1. GeSiCSn (space group P3m1), neutral missing tin atom (V_{Sn}), 36 atoms per supercell, pure elements as reference: AM05 (remark: doubtful: it includes the strain energy of another functional's geometry) formation energy E_f 3.24 eV